| Compound | Space group | System | Functional | Remark | Result | experimental value |
|---|---|---|---|---|---|---|
| La2GaAl7 | No. 115 | neutral antisite Ga on the La sublattice, supercell size: 30 atoms | r2SCAN | - | mean outward shift of the defect site's first shell of neighbours -0.011 Å; largest shift of a host atom 0.095 Å | - |
| KLiTlSb (11-20) surface | No. 160 | 4.7 Å thick film | LDA | doubtful: it includes the strain energy of another functional's geometry | surface energy 0.41 J/m² | - |
| SrGe3 | No. 139 | Ga replacing Ge (site 2 of 2), 1/24 substitution | r2SCAN | - | substitution energy -0.13 eV | - |
| Zr2Pt2GaBi (110) surface | No. 122 | 4.5 Å thick film | MS0 | - | work function 3.85 eV | - |
| Ta2TiC3 | P-3m1 | - | HSE06 | - | density of states within about 0.4 eV of the Fermi level 0.254 states/eV per atom | - |
| Ta5Nb3Co8 | No. 8 | - | r2SCAN | - | formation energy -0.12 eV per atom | - |
| Pt7Al | No. 225 | Hg replacing Al, 1/4 substitution | HSE06 | - | density of states within about 0.4 eV of the Fermi level 0.767 states/eV per atom | - |
| Al4N2PAs | R3m | Ga substituting for Al (site 4 of 4), 1 in 16 | r2SCAN | - | lattice constant a 3.496 Å; lattice constant c 35.23 Å; mean distance from the doped site to its 3 nearest neighbours 2.171 Å; change in volume per atom 0.602 % | - |
| MgHfSb (001) surface | No. 129 | 22.0 Å thick film | PBEsol | - | surface energy 0.64 J/m² | - |
| SiO2 (silica) | No. 19 | - | PBEsol | - | electron effective mass 0.54 electron masses | SiO2 (amorphous): electron mass 0.5 m_e (film, tunnelling effective mass, thermally grown thin oxide, Fowler-Nordheim tunnelling) |
| Co4Pd | No. 164 | - | PET-OMat-S (machine-learned potential) | - | formation energy 0.06 eV per atom | - |
| La2IrRhB2N2 (001) surface | No. 115 | 15.0 Å thick film | MGGAC | - | work function 1.68 eV | - |
| SrAgTaS4 | No. 11 | - | PBEsol | - | lowest optical phonon at the zone centre (negative if imaginary) -44.24 cm⁻¹ | - |
| FePtPdNi | Amm2 | neutral Pt-on-Ni antisite (site 1 of 2), 32-atom cell | BEEF-vdW | - | density of states within about 0.4 eV of the Fermi level 0.949 states/eV per atom; spin polarisation near the Fermi level -56.75 %; net spin moment of the cell 36.33 μB; largest spin moment on one atom 3.130 μB | - |
| NdSc3O8 | No. 8 | - | HSE06 | - | calculated band gap 4.87 eV | - |
| Au2Ga2Sn (0001) surface | No. 194 | 19.1 Å thick film | rev-vdW-DF2 | - | work function 4.36 eV | - |
| MgSc2N (10-10) surface | No. 194 | 11.1 Å thick film | r2SCAN+rVV10 | - | surface energy 1.61 J/m² | - |
| coloradoite (mercury telluride) | - | As replacing Hg, 1/16 substitution | r2SCAN | - | lattice constant a 6.592 Å; mean distance from the doped site to its 4 nearest neighbours 2.831 Å; change in volume per atom 0.760 % | - |
| Co2C (dicobalt carbide) | No. 58 | Bi replacing Co, 1/16 substitution | r2SCAN+SOC | - | density of states within about 0.4 eV of the Fermi level 0.856 states/eV per atom | - |
| LuTaO4 (lutetium tantalate) | No. 88 | - | revTPSS | - | hole mass (harmonic mean over directions) 1.933 m_e | - |
| Fe2NiGa | No. 139 | - | PBEsol | - | density of states within about 0.2 eV of the Fermi level 0.801 states/eV per atom; mean Fermi velocity 3.245 10⁵ m/s; spin polarisation near the Fermi level -25.20 %; shear modulus (Hill average) 53.95 GPa; Young's modulus (Hill average) 147.8 GPa; elastic constant C11 225.0 GPa | - |
| RhAsP | No. 1 | - | HSE06 | - | calculated widest gap near the Fermi level 0.860 eV; calculated gap between filled and empty levels 0.860 eV | - |
| Cu3Ge | Pm-3m | (311) surface, 4.4 Å film | LDA | doubtful: it includes the strain energy of another functional's geometry | surface energy 1.33 J/m² | - |
| Ta4CrW3N4 | I4mm | - | r2SCAN | - | bulk modulus 333 GPa | - |